Calculated properties

When Al-Sb bond breaking by HF(aq) in AlSb modeled as an Al(OH)2(H2O)-SbH2 cluster (3 added explicit waters, c(etchant) = 1 mol/L, via initial addition of the new group to the metal) is calculated with ωB97M-V/SMD//B3LYP-D4 (remark: this method missed its lab check; includes the metal's uptake of water; the metal may hold too few waters), the electronic energy of the second intermediate relative to the separated reactants (with the bond broken and a new group other than water on the metal) is -129.9 kJ/mol and the electronic energy of the third transition state (hydrogen transfer) with respect to the separated reactants is -99.4 kJ mol⁻¹.